[MN15-L] NiAgGa4 (space group No. 123): DOS within ~0.2 eV of EF = 0.336 states/eV per atom